monoclinic hafnia, niobium–nitrogen defect pair (Nb_Hf–N_i), charge -1, spin 1/2, about C1 symmetry, nucleus: Hf with 7 O at 2.05 to 2.24 Å, 4.09 Å from the atom with the most spin; HSE (remark: hardly checked against measurements for such a metal; this charge is never the stable one; the isotropic part lacks core polarization); ¹⁷⁷Hf Fermi contact hyperfine interaction: 5.74 MHz; ¹⁷⁷Hf dipolar HFC A_dip (A∥ = A_iso + 2A_dip): 0.54 MHz
zircon-type hafnium orthosilicate, substitutional cobalt on the hafnium site (Co_Hf), charge -1, spin 2, about C2v symmetry, nucleus: Hf with 8 O at 2.10 to 2.28 Å, 3.49 Å from the atom with the most spin, mean of 2 alike; HSE (remark: hardly checked against measurements for such a metal; the isotropic part lacks core polarization); ¹⁷⁷Hf Fermi contact hyperfine interaction: -1.31 MHz; ¹⁷⁷Hf dipolar HFC A_dip (A∥ = A_iso + 2A_dip): -0.09 MHz
ordered Hf0.5Zr0.5O2 (Pc), substitutional cobalt on the hafnium site (Co_Hf), polar orthorhombic phase, Hf and Zr in alternate (001) planes, charge -3, spin 1, about C1 symmetry, nucleus: Hf with 8 O at 2.03 to 2.88 Å, 4.7 Å from the atom with the most spin; PBEsol on HSE06 geometries (remark: hardly checked against measurements for such a metal; the isotropic part lacks core polarization); ¹⁷⁷Hf Fermi contact hyperfine interaction: -0.91 MHz; ¹⁷⁷Hf dipolar HFC A_dip (A∥ = A_iso + 2A_dip): 0.05 MHz